Calculated properties

PbMn2Cl6 (P-31m, trigonal) (+2% [0001] uniaxial strain, lateral dimensions fixed) was studied in r²SCAN (remark: doubtful), where its mean electron effective mass equals 1.19 electron masses.
C20H17N3O3 (P1, triclinic) (at 4 gigapascals) was studied in r2SCAN+D3(BJ) (remark: doubtful: two programs disagree under rVV10), where its mean electron effective mass equals 4.82 electron masses.
In5AlP6 (Pm, monoclinic) was studied in HSE, where its mean electron effective mass equals 0.11 electron masses.
ordered Li4Sn0.5Ge0.5O4 (Amm2, orthorhombic) (+3% shear deformation between [010] and [001]) was studied in r²SCAN, where its mean electron effective mass equals 0.61 electron masses.
Mg2Sn2SiO8 (C2/m, monoclinic) was studied in r²SCAN, where its mean electron effective mass equals 0.35 electron masses.
potassium hexaiodoplatinate(IV) (P4/mnc, tetragonal) was studied in GGA-PBEsol (remark: doubtful), where its mean electron effective mass equals 0.87 electron masses.
LiHgPS4 (I-4, tetragonal) was studied in HSE, where its mean electron effective mass equals 0.47 electron masses.
HgV2O6 (Amm2) was studied in GGA-PBEsol, where its mean electron effective mass equals 1.06 electron masses.
K2GeClBr5 (I4mm, tetragonal) was studied in HSE, where its mean electron effective mass equals 0.40 electron masses.
Within WC, ordered In0.4Al0.6As0.8Sb0.2 (Imm2, orthorhombic) is found to have a mean electron effective mass of 0.05 electron masses.
BaSr2Bi2O6 (I4/mmm) was studied in HSE, where its mean electron effective mass equals 0.56 electron masses.
Within vdW-DF3-opt1, C14H14Cl2HgN2O (P-1) (at 3 GPa) is found to have a mean electron effective mass of 2.24 electron masses.
Within r2SCAN+rVV10, methylammonium hexafluorosilicate (C2/c, monoclinic) is found to have a mean electron effective mass of 1.00 electron masses.
BaRhAsO6 (P-31c, trigonal) was studied in r²SCAN, where its mean electron effective mass equals 2.88 electron masses.
C16H11N3 (P-1, triclinic) (at 4 gigapascals) was studied in r²SCAN (remark: doubtful), where its mean electron effective mass equals 3.78 electron masses.
Within r2SCAN+D3(BJ), C2H6Hg (P21/c, monoclinic) is found to have a mean electron effective mass of 0.84 electron masses.